DFT (PBE) predicts that Zr6TiTe2 (space group P-62m) (in the unit cell of Zr6NiTe2) has a density of states within about 0.2 eV of the Fermi level of 0.814 states/eV per atom.